Computed values

LaAgAs in P63/mmc; DFT (PBEsol); density of states within about 0.2 eV of the Fermi energy 0.884 states/eV per atom; VRH shear modulus G 41.60 GPa; VRH Young's modulus 107.0 GPa; elastic stiffness coefficient c11 164.9 GPa; elastic stiffness coefficient c12 65.49 GPa; elastic stiffness coefficient c13 60.83 GPa
ReGe in P213, constrained to the ReSi lattice; HSE06 hybrid DFT; density of states within about 0.2 eV of the Fermi energy 0.456 states/eV per atom
SrAuO2 in P4/mmm; SCAN; density of states within about 0.2 eV of the Fermi energy 0.109 states/eV per atom
YbNi2Si2 in I4/mmm; r2SCAN+rVV10 (remark: doubtful: the average over energy may be far from the value at the Fermi level itself, and can even change the other way); density of states within about 0.2 eV of the Fermi energy 1.348 states/eV per atom
MnNi2 in Fd-3m; OFR2 (remark: not the ground state); density of states within about 0.2 eV of the Fermi energy 0.881 states/eV per atom; spin polarization near EF -58.39 %; highest spin magnetic moment among all atomic sites 3.771 Bohr magnetons
AlBNAs in Pmm2; MS-B86bl; density of states within about 0.2 eV of the Fermi energy 0.191 states/eV per atom; average band velocity magnitude at EF 8.430 10⁵ m/s
tantalum(IV) selenide in R-3m, (0001) biaxial strain, ε = +2%; r2SCAN+D3(BJ); density of states within about 0.2 eV of the Fermi energy 0.599 states/eV per atom; average band velocity magnitude at EF 4.618 10⁵ m/s; strain energy 8.783 meV atom⁻¹; average of the two in-plane principal stresses (tension taken as positive) 2.982 GPa
Ni2PtCo in P4/mmm; r2SCAN meta-GGA; density of states within about 0.2 eV of the Fermi energy 0.910 states/eV per atom; average band velocity magnitude at EF 3.272 10⁵ m/s; spin polarization near EF -66.74 %; highest spin magnetic moment among all atomic sites 2.101 Bohr magnetons
MnPt2 in Immm; r2SCAN meta-GGA (remark: not the ground state); density of states within about 0.2 eV of the Fermi energy 0.928 states/eV per atom; average band velocity magnitude at EF 3.800 10⁵ m/s; spin polarization near EF 25.83 %; highest spin magnetic moment among all atomic sites 4.079 Bohr magnetons
ZrTiN2 in Pmma; r2SCAN+D3(BJ); density of states within about 0.2 eV of the Fermi energy 0.329 states/eV per atom
RbSrMg4 in F-43m, constrained to the BaSrMg4 lattice; HSE06 hybrid DFT (remark: doubtful); density of states within about 0.2 eV of the Fermi energy 0.780 states/eV per atom
Pt3Ag2Cu in P-3m1, -2% [11-20] uniaxial strain; HSE12s; density of states within about 0.2 eV of the Fermi energy 0.304 states/eV per atom; strain energy 5.045 meV atom⁻¹; longitudinal stress in uniaxial tension (+) or compression (−) -5.572 GPa
BaPtBiO6 in P312; r2SCAN+rVV10; density of states within about 0.2 eV of the Fermi energy 0.859 states/eV per atom
Mn2FeNi in Pmm2, at 6 GPa; SG4; density of states within about 0.2 eV of the Fermi energy 1.143 states/eV per atom; average band velocity magnitude at EF 2.217 10⁵ m/s
Ta3Nb3CN2 in P3m1; r2SCAN+SOC; density of states within about 0.2 eV of the Fermi energy 0.400 states/eV per atom
InSnSb in P3m1, -1.5% uniaxial strain along [0001]; WC; density of states within about 0.2 eV of the Fermi energy 0.404 states/eV per atom
ZrTaFeAl3 in R3m; WC; density of states within about 0.2 eV of the Fermi energy 0.791 states/eV per atom; spin polarization near EF -8.17 %; highest spin magnetic moment among all atomic sites 1.772 Bohr magnetons
Nb3Au2 in I4/mmm, (001) biaxial strain, ε = -2.4%; DFT-LDA; density of states within about 0.2 eV of the Fermi energy 0.708 states/eV per atom; strain energy 19.01 meV atom⁻¹; average of the two in-plane principal stresses (tension taken as positive) -7.279 GPa
Zr2Rh3Si in R-3m; DFT (PBEsol); density of states within about 0.2 eV of the Fermi energy 0.648 states/eV per atom; VRH shear modulus G 89.46 GPa; VRH Young's modulus 235.1 GPa; elastic stiffness coefficient c11 373.6 GPa; elastic stiffness coefficient c12 121.3 GPa; elastic stiffness coefficient c13 136.8 GPa
VFeSb in P63/mmc, uniaxial ε_[1-100] = +3%, ε⊥ = 0; HISS; density of states within about 0.2 eV of the Fermi energy 0.355 states/eV per atom
Re2CoSn3 in Cmmm; DFT (PBEsol); density of states within about 0.2 eV of the Fermi energy 0.859 states/eV per atom; VRH shear modulus G 69.30 GPa; VRH Young's modulus 182.4 GPa; Poisson's ratio from the Hill-averaged bulk and shear moduli 0.316; longitudinal wave speed cL in a polycrystal 4.732 km s⁻¹; polycrystalline shear wave velocity 2.455 km s⁻¹
ZnNiCu in Imma, constrained to the MgNiCu lattice; r2SCAN+rVV10; density of states within about 0.2 eV of the Fermi energy 0.628 states/eV per atom
molybdenum mononitride in P63/mmc, at a pressure of 3 GPa; TPSS; density of states within about 0.2 eV of the Fermi energy 0.378 states/eV per atom
Ti2Ag in I4/mmm, -1% uniaxial strain along [100]; r2SCAN meta-GGA; density of states within about 0.2 eV of the Fermi energy 0.642 states/eV per atom; average band velocity magnitude at EF 3.506 10⁵ m/s; strain energy 0.854 meV atom⁻¹; longitudinal stress in uniaxial tension (+) or compression (−) -1.085 GPa